RPBE on rescaled r2SCAN geometries gives a free-standing 3.02 nm thick (0001) film of MoP (space group P-6m2) (19 atomic layers thick, Mo-terminated top and bottom, top side covered with 5.5 ordered O adatoms per nm²) (remark: not checked against measurements) an E_ads per O atom (vs. ½ O2, negative = exothermic, ZPE excluded) of -3.82 eV. r²SCAN gives a free-standing 0.71 nm thick (111) film of Ag (space group Fm-3m) (3 layers of atoms, upper face decorated with ordered oxygen adatoms at an areal density of 6.9 nm⁻²) (remark: not checked against measurements; magnetic here, unlike the bulk, perhaps spuriously) an E_ads per O atom (vs. ½ O2, negative = exothermic, ZPE excluded) of -0.06 eV.